{"compound": "elemental silicon", "space_group": "Fd-3m, #227", "system": "Ga_i at the Lomer dislocation, Burgers vector 1/2⟨110⟩, line along ⟨110⟩, glide plane (001), core structure: 5/7 ring, one defect per 15.4 Å of line", "method": "r2SCAN meta-GGA", "remark": "this method missed its lab check; the crystal between the cell's cores is strongly sheared", "binding energy to the dislocation (positive if they attract, charge +1) [eV]": 1.37}
{"compound": "amorphous Y2O3 network", "system": "reaction Y-O + NH3 → Y-NH2 + H-O of one molecule with one Y-O bond, one representative bond of length 2.44 Å between the attacked Y (bound to 6 O) and the departing O (bound to 4 Y, at 100°, 106° and 142° to the bond)", "method": "rev-vdW-DF2 on r2SCAN+rVV10 geometries", "remark": "not checked against measurements; a learned potential made the glass; other bonds change too; the search is unsure in glasses with a metal; counted from a lower form of the glass", "energy of the molecule beside the bond before it reacts (relative to the free gas and the empty glass) [eV]": 0.14}
{"compound": "ordered Hf0.5Zr0.5O2", "space_group": "Pc, #7", "system": "aluminum–tantalum defect pair (Al_{Hf}–Ta_{Hf}), polar orthorhombic phase, Hf and Zr in alternate (001) planes, charge -1, spin 1/2, about C1 symmetry, nucleus: Ta with 7 O at 1.97 to 2.34 Å, part of the defect and with the most spin", "method": "PBEsol on HSE06 geometries", "remark": "transition-metal guests' couplings missed their lab check; the orbital term is left out, and may be large; the isotropic part lacks core polarization", "axial ¹⁸¹Ta hyperfine coupling b (A∥ = a + 2b) [MHz]": -62.9}
{"compound": "substitutional F on the O site in amorphous Ga-Zn-O (Ga:Zn = 5:1)", "system": "3-fold O site, pre-defect bonds to Ga of 1.86/1.86/1.95 Å", "method": "HSE06 hybrid DFT", "remark": "a learned potential made the glass; not checked against measurements; one site in one model; one of its charges may have a lower form", "transition level below conduction band (+1/-1) [eV]": 0.26}
{"compound": "ordered Ga0.125Al0.875N", "space_group": "Cm, #8", "system": "niobium atom occupying an aluminum lattice site, alloy with ordered site occupancy, 4b crystallographic site with 4 adjacent nitrogen atoms, 1.89 Å away on average", "method": "r2SCAN with HSE06 band edges", "highest stable charge [e]": 2}
{"compound": "β-Ga2O3", "space_group": "C2/m", "system": "Mg on Ga's site next to interstitial Ga, in its lowest form at each charge", "method": "HSE06 hybrid DFT", "remark": "not checked against measurements", "change in formation energy at a hydrostatic volume change of -1.5% (charge 0) [meV]": 408, "change in formation energy at a hydrostatic volume change of +1.5% (charge 0) [meV]": -396, "change in formation energy at -2% biaxial strain in the (001) plane (charge 0) [meV]": 310, "change in formation energy at -1% strain under uniaxial stress along [100] (charge 0) [meV]": 96, "change in formation energy at +1% strain under uniaxial stress along [100] (charge 0) [meV]": -92}
{"compound": "amorphous In-Ga oxide (In:Ga = 1:5)", "system": "O atom (neighbours Ga at 1.87 Å (which has 5 O), Ga at 1.94 Å (5 O), In at 2.08 Å (5 O)), defect-free, quenched sample 6", "method": "HSE06 ΔSCF on r2SCAN geometries", "remark": "not checked against measurements; a learned potential made the glass", "core-level O 1s binding-energy shift (relative to its element's mean in the defect-free film) [eV]": -0.54}
{"compound": "the gas-phase abstraction Ni(acac)2 + NH2 → Ni(CH3C(O)CHC(CH2)O)(acac) + NH3", "system": "acac: acetylacetonate", "method": "PW6B95-D3(BJ)//ωB97X-D3(BJ)", "remark": "the same calculation in ωB97M-V missed its lab check on activation energies; a ground state's spin is unsure", "activation enthalpy at 298 K (from separated reactants, quartet path) [kJ/mol]": 18.1}
{"compound": "V_O with added H near the a-HfO2/a-In3GaZn2O8 interface", "system": "0.1 Å into the a-HfO2 from interface 1", "method": "HSE06 hybrid DFT", "remark": "one site in one model; the defect moves or rebonds away from this site; a lower structure may be missing; the passivant doesn't stay bonded at the defect; includes a wider rearrangement of the stack; not checked against measurements", "passivation reaction energy (negative if exothermic) exchanging atoms with H2 molecules (Fermi level at mid-gap of amorphous In3GaZn2O8) [eV]": -1.78}
{"compound": "4H-carborundum", "system": "cadmium atom occupying a carbon lattice site, 4H phase, C h-site, charge q = 0, 2 unpaired spins, defect density 1e20 cm⁻³, isotropic average", "method": "r2SCAN + T-matrix and Boltzmann transport", "remark": "this method missed its lab check; leaves out scattering by the defect's spin or reorientation", "lattice thermal conductivity at 300 K (with only the defect's mass change) [W/(m K)]": 161, "lattice thermal conductivity at 300 K (with only the defect's force-constant change) [W/(m K)]": 173}
{"compound": "single vanadium atom on the (100) face of iridium", "method": "r2SCAN+rVV10", "energy change on exchange with a surface atom [eV]": 0.288}
{"compound": "ordered Mg0.125Zn0.875Se", "space_group": "F-43m, #216", "system": "chlorine interstitial, ordered alloy, at the chemical-potential limit that minimizes the defect formation energy, μ_Cl = -1.79 eV referenced to the element", "method": "r2SCAN with HSE06 band edges", "remark": "a lower state may be missing; not checked against measurements", "formation energy with Fermi level at valence band top (charge +1) [eV]": 1.83, "formation energy with Fermi level at valence band top (charge -1) [eV]": 4.53, "formation energy with Fermi level in mid gap [eV]": 3.08}
{"compound": "restructured a-Si3N4 with NH2 and NH", "system": "one impact of a neutral 35 eV Ar atom, incidence along the surface normal, impact parameter 1.12 Å with respect to N at 4.2 Å depth and 0.41 Å with respect to Si at 5.2 Å depth, surface temperature 0 K, depth counted downward from the top host atom", "method": "r2SCAN molecular dynamics", "remark": "one trajectory, not a mean; a learned potential made the glass", "distance from the projectile to its nearest atom (at 256.9 fs) [Å]": 3.09}
{"compound": "reaction 2 Ta(CH3)3Cl2(g) + 13/4 [AlH(CH3)2]2(g) → Ta2Al(s) + 3/2 Al(CH3)3(g) + 4 Al(CH3)2Cl(g) + 13/2 CH4(g)", "method": "ωB97M-V with measured sublimation enthalpies and rev-vdW-DF2's formation energy of the solid", "remark": "this method missed its lab check", "reaction enthalpy at 298 K [eV]": -6.15}
{"compound": "monoclinic zirconium(IV) oxide", "system": "calcium–chlorine defect pair (Ca_{Zr}–Cl_{O}), charge -2, spin 1/2, on the O site with 3 Zr at a mean 2.09 Å, about C1 symmetry, nucleus: Zr with 7 O at 2.06 to 2.29 Å, 5.56 Å from the atom with the most spin", "method": "PBEsol on HSE06 geometries", "net spin on the atom (in its Voronoi cell) [electrons]": 0.009}
{"compound": "homogeneous gas reaction in which WH3(O)Cl and AlH3 swap ligands to yield WH4(O) and AlH2Cl", "method": "CCSD(T)//ωB97X-D3(BJ)", "remark": "not checked against measurements", "reaction enthalpy at 298 K [kJ/mol]": 34.1}